With rev-vdW-DF2//r2SCAN+rVV10, we obtain for the reaction O-H* + Hf(NMe2)4 → O-Hf(NMe2)3* + HNMe2 (Hf(NMe2)4 = tetrakis(dimethylamido)hafnium) at a full inhibitor layer of aniline (bound by aniline + OH* → C6H6N* + H2O; 4.6 per nm²), less one molecule per cell, on m-HfO$_2$(-111) with surface hydroxyls present as bridging OH (2.3 nm⁻²) and terminal OH (2.3 nm⁻²) (lateral cell area: 1.31 nm²) (remark: not checked against measurements; a higher saddle may lie on the way; from a constrained structure, not a true saddle) a transition-state level, with the zero of energy at the separated reactants of 3.06 eV, an activation barrier from the adsorbed state of 3.67 eV and a transition-state energy difference between the inhibited and uninhibited surfaces (inhibited − uninhibited, each at its best site) of 5.17 eV.